Simulation summary

* cubic PtAl (space group #198), unsupported (111) film with a thickness of 1.69 nm, made, 24 atomic layers thick, inequivalent surfaces, Pt termination on top, cleaved 0.87 Å above the next Al plane, current in the [10-1] direction at 300 K: r²SCAN (remark: not checked against measurements) ballistic conductance per width (Fermi level shifted by -0.2 eV) 4.58 G₀/nm, ballistic conductance per width (Fermi level shifted by -0.1 eV) 5.17 G₀/nm, ballistic conductance per width (Fermi level shifted by +0.1 eV) 3.98 G₀/nm, ballistic conductance per width (Fermi level shifted by +0.2 eV) 3.70 G₀/nm
* cubic nickel disilicide (space group #225), unsupported (100) film with a thickness of 1.79 nm, made, 13 atomic layers, Si-terminated on both sides, T = 300 K, transport along [011]: RPBE on rescaled r2SCAN geometries (remark: not checked against measurements) ballistic conductance per width (Fermi level shifted by -0.2 eV) 14.4 G₀/nm, ballistic conductance per width (Fermi level shifted by -0.1 eV) 15.4 G₀/nm, ballistic conductance per width (Fermi level shifted by +0.1 eV) 16.7 G₀/nm, ballistic conductance per width (Fermi level shifted by +0.2 eV) 16.4 G₀/nm
* cubic tantalum metal (space group #229), unsupported (110) film with a thickness of 0.7 nm, made, 3 atomic planes, ordered array of 6.5 O adatoms per nm² on the upper surface, at 300 K, current flow in the [001] direction: r²SCAN (remark: not checked against measurements) ballistic conductance per width (Fermi level shifted by -0.2 eV) 9.58 G₀/nm, ballistic conductance per width (Fermi level shifted by -0.1 eV) 9.44 G₀/nm, ballistic conductance per width (Fermi level shifted by +0.1 eV) 10.0 G₀/nm, ballistic conductance per width (Fermi level shifted by +0.2 eV) 9.86 G₀/nm
* RuAl (space group Pm-3m), free-standing 0.78 nm thick (111) film, 9 atomic layers, both faces Al-terminated, with 6.5 Cl atoms/nm² adsorbed in an ordered layer on the top face, 300 K, current along [10-1]: r²SCAN (remark: not checked against measurements) ballistic conductance per width 6.44 G₀/nm, ballistic conductance per cross-sectional area 0.643 ×10¹⁵ S/m², ratio to the bulk's ballistic conductance per area 0.473, ratio to the bulk's conductivity (at the same constant relaxation time) 0.309, ratio to the clean film's ballistic conductance (along the same crystal direction) 1.30
* cubic cobalt monosilicide (space group #198), unsupported (100) film with a thickness of 0.44 nm, made, thickness: 8 atomic layers, termination on both faces: Co/Si cut 0.87 Å above the next Co/Si layer, temperature: 300 K, current direction: less conductive in-plane <100>: PBEsol on rescaled r2SCAN geometries (remark: not checked against measurements; the relaxation wasn't fully converged; functionals differ widely on its moments) ballistic conductance per width 1.89 G₀/nm, ballistic conductance per cross-sectional area 0.334 ×10¹⁵ S/m², ratio to the bulk's ballistic conductance per area 4.42, ratio to the bulk's conductivity (at the same constant relaxation time) 5.67
* tetragonal molybdenum disilicide (space group #139), unsupported (110) film with a thickness of 1.13 nm, made, 5 atomic planes, ordered array of 5.6 H adatoms per nm² on the upper surface, at 300 K, current flow in the [1-1-1] direction: RPBE on rescaled r2SCAN geometries (remark: not checked against measurements) ballistic conductance per width 4.55 G₀/nm, ballistic conductance per cross-sectional area 0.309 ×10¹⁵ S/m², ratio to the bulk's ballistic conductance per area 2.13, ratio to the bulk's conductivity (at the same constant relaxation time) 1.40, ratio to the clean film's ballistic conductance (along the same crystal direction) 0.949
* tetragonal tantalum arsenide (space group #109), unsupported (001) film with a thickness of 1.17 nm, made, at 300 K, transport along the less conducting in-plane <100> axis, 8 atomic planes, top and bottom surfaces differ, upper one terminated by Ta: r²SCAN (remark: not checked against measurements; a lower magnetic state may have been missed; magnetic here, unlike the bulk, perhaps spuriously) ballistic conductance per width (Fermi level shifted by -0.2 eV) 4.98 G₀/nm, ballistic conductance per width (Fermi level shifted by -0.1 eV) 4.37 G₀/nm, ballistic conductance per width (Fermi level shifted by +0.1 eV) 3.22 G₀/nm, ballistic conductance per width (Fermi level shifted by +0.2 eV) 3.37 G₀/nm
* cubic niobium metal (space group #229), unsupported (111) film with a thickness of 1.15 nm, made, number of atomic layers: 12, T: 300 K, transport axis: [1-21]: r²SCAN (remark: not checked against measurements; magnetic here, unlike the bulk, perhaps spuriously; functionals differ widely on its moments) ballistic conductance per width 5.11 G₀/nm, ballistic conductance per cross-sectional area 0.344 ×10¹⁵ S/m², ratio to the bulk's ballistic conductance per area 0.185, ratio to the bulk's conductivity (at the same constant relaxation time) 0.0592, share of the ballistic conductance in the better-conducting spin channel 50 %